Calculated properties

When interstitial argon (Ar_i) in trinickel silicide (Pm-3m, #221) (most stable site, Ar takes a site of Si and pushes that atom out, Ar next to 11 Ni and 1 Si, one Si atom moved from its own site to a site of Ni, host Ni displaced off the lattice sites) is calculated with DFT-r2SCAN, the closest Ar-Ni contact is 2.28 Å, the closest Ar-Si contact is 2.92 Å, the Ar–vacancy distance (vacancy on the nearest ideal Si site) is 0.35 Å and the Ar displacement from the center of the nearest Ni vacancy is 2.7 Å.